Simulation summary

* amorphous InGaZnO4 of low density (5.24 g/cm³), Ga atom (bonded to 4 O; 3.90 Å from the defect) at an O vacancy (charge +2; the missing O was bonded to 2 In and 1 Zn; nearest metals In at 2.0 Å, In at 2.1 Å, Zn at 2.3 Å, Ga at 3.1 Å and Zn at 3.2 Å): r2SCAN (remark: such values missed their lab check; a learned potential made the glass; includes a lasting rearrangement of the glass) ⁷¹Ga quadrupole coupling C_Q (eQV_zz/h) 24.6 MHz, electric-field-gradient (EFG) asymmetry η 0.52
* amorphous InGaO_x (In/Ga = 1/2), Ga atom (bonded to 5 O; 3.78 Å from the defect) at an O vacancy (charge +2; the missing O was bonded to 2 In and 1 Ga; nearest metals Ga at 2.1 Å, In at 2.4 Å, In at 2.7 Å, Ga at 3.0 Å and Ga at 3.4 Å): r2SCAN (remark: such values missed their lab check; a learned potential made the glass) ⁷¹Ga quadrupole coupling C_Q (eQV_zz/h) 18.5 MHz, electric-field-gradient (EFG) asymmetry η 0.77
* amorphous InGaO_x (In/Ga = 1/1), Ga atom (with a share of the trapped electrons; neighbours O at 1.86, 1.88 and 2.01 Å; nearest metal In at 2.70 Å; 1.6 Å from the defect) at an O vacancy (charge 0; the missing O was bonded to 1 In and 2 Ga; nearest metals Ga at 1.6 Å, In at 1.6 Å, Ga at 2.7 Å, Ga at 3.0 Å and In at 3.2 Å): LAK on r²SCAN geometries (remark: such values missed their lab check; a learned potential made the glass) ⁷¹Ga quadrupole coupling C_Q (eQV_zz/h) -23.4 MHz, electric-field-gradient (EFG) asymmetry η 0.77
* Ga2O3 in the amorphous phase, Ga atom (bonded to 4 O at 1.82 to 1.92 Å), melt-quench model no. 4, without defects: r2SCAN (remark: such values missed their lab check; a learned potential made the glass; the sign means little, as η is near 1) ⁷¹Ga quadrupole coupling C_Q (eQV_zz/h) -20.0 MHz, electric-field-gradient (EFG) asymmetry η 0.97
* amorphous GaZnO_x (Ga/Zn = 5/1), Ga atom (bonded to 4 O; 3.52 Å from the defect) at an O vacancy holding one H (charge -1; as H on metal; the missing O was bonded to 3 Ga; nearest metals Ga at 1.3 Å, Ga at 2.0 Å, Ga at 2.4 Å, Ga at 3.0 Å and Ga at 3.5 Å): LAK on r²SCAN geometries (remark: such values missed their lab check; a learned potential made the glass; metals trap two of the electrons, and in HSE06 such forms are almost never as stable as charge +1) ⁷¹Ga quadrupole coupling C_Q (eQV_zz/h) -15.6 MHz
* non-crystalline In–Ga–Zn oxide with [In]:[Ga]:[Zn] = 1:1:4, Ga atom (bonded to 5 O at 1.84 to 2.01 Å), melt-quench model no. 2, without defects: r²SCAN with semicore states (remark: such values missed their lab check; a learned potential made the glass) ⁷¹Ga quadrupole coupling C_Q (eQV_zz/h) 20.0 MHz
* non-crystalline In–Ga–Zn oxide with [In]:[Ga]:[Zn] = 1:3:2, Ga atom (bonded to 5 O at 1.88 to 2.04 Å), melt-quench model no. 7, without defects: LAK on r²SCAN geometries (remark: such values missed their lab check; a learned potential made the glass) ⁷¹Ga quadrupole coupling C_Q (eQV_zz/h) -18.4 MHz
* amorphous Ga-Zn oxide (Ga:Zn = 2:1), Ga atom (bonded to 4 O; to 5 O without the defect; 2.99 Å from the defect) at an O vacancy holding two H (charge +2; as one H on metal and a hydroxyl; the missing O was bonded to 3 Ga; nearest metals Ga at 1.6 Å, Ga at 2.0 Å, Ga at 2.7 Å, Ga at 3.4 Å and Ga at 3.4 Å): LAK on r²SCAN geometries (remark: such values missed their lab check; a learned potential made the glass; includes a lasting rearrangement of the glass; the sign means little, as η is near 1) ⁷¹Ga quadrupole coupling C_Q (eQV_zz/h) -15.8 MHz
* non-crystalline In–Ga–Zn oxide with [In]:[Ga]:[Zn] = 2:2:1, Ga atom (bonded to 4 O at 1.80 to 1.86 Å) (the lower in coupling of 2 such), melt-quench model no. 2, without defects: r2SCAN (remark: such values missed their lab check; a learned potential made the glass; the sign means little, as η is near 1) ⁷¹Ga quadrupole coupling C_Q (eQV_zz/h) -13.9 MHz, electric-field-gradient (EFG) asymmetry η 0.98
* non-crystalline In–Ga–Zn oxide with [In]:[Ga]:[Zn] = 1:2:1, Ga atom (bonded to 4 O at 1.81 to 1.87 Å), melt-quench model no. 3, without defects: r2SCAN (remark: such values missed their lab check; a learned potential made the glass) ⁷¹Ga quadrupole coupling C_Q (eQV_zz/h) 20.1 MHz, electric-field-gradient (EFG) asymmetry η 0.71
* amorphous In-Ga-Zn oxide (In:Ga:Zn = 1:4:1), Ga atom (neighbours O at 1.89, 1.91, 1.92, 1.94 and 2.20 Å; nearest metal Ga at 3.00 Å; 2.07 Å from the defect) at an O vacancy (charge +2; the missing O was bonded to 1 In and 2 Ga; nearest metals Ga at 2.1 Å, Ga at 2.3 Å, Ga at 2.5 Å, In at 2.9 Å and Ga at 2.9 Å): HSE06 on r²SCAN geometries (remark: such values missed their lab check; a learned potential made the glass) ⁷¹Ga quadrupole coupling C_Q (eQV_zz/h) 19.1 MHz, electric-field-gradient (EFG) asymmetry η 0.81